According to RPBE//rev-vdW-DF2, the dissociation of adsorbed Ir(CH2CHCH2)(CO)3 to adsorbed Ir(CO)3 and CH2CHCH2 on the Ir(211) surface with NH preadsorbed at a coverage of 7.7 nm⁻² (surface cell area 1.82 nm²) (remark: the barrier may be far too high, as the path may not begin at the reactant's lowest pose) has an energy of the transition state relative to the gas-phase reactant of 1.25 eV and an energy of the transition state less that on the clean surface, both relative to the gas of 2.69 eV.
According to RPBE//rev-vdW-DF2, the reaction Ru(C2H5)Cp(CO)2* → RuCp(CO)2* + C2H5* on Ru(0001) precovered with 3.1 C2H5 per nm² (surface cell area 1.59 nm²) (remark: the barrier may be too high, as the path starts above the reactants' lowest state; any barrier to entering the layer is left out) has an energy of the transition state relative to the gas-phase reactant of 1.10 eV.
At the optB88-vdW//rev-vdW-DF2 level, the reaction Rh(Me-amd)(CO)2* → Rh(CO)2* + Me-amd* on Rh(111) precovered with 7.6 CO per nm² (1.57 nm² cell, Me-amd: N,N'-dimethylacetamidinate) (remark: the same calculation in rev-vdW-DF2 missed its lab check on clean surfaces' barriers; any barrier to entering the layer is left out) shows an energy of the transition state relative to the gas-phase reactant of -2.29 eV.
According to optB88-vdW//rev-vdW-DF2, HCOOH* dissociation into COOH* + H* on the Mo(110) surface at an acac coverage of 2.3 nm⁻² (1.75 nm² cell, acac: acetylacetonate) (remark: the same calculation in rev-vdW-DF2 missed its lab check on clean surfaces' barriers; the layer has a lower arrangement that the search missed; any barrier to entering the layer is left out; the saddle is mainly another motion than the bond's breaking) has an energy of the transition state relative to the gas-phase reactant of -1.03 eV.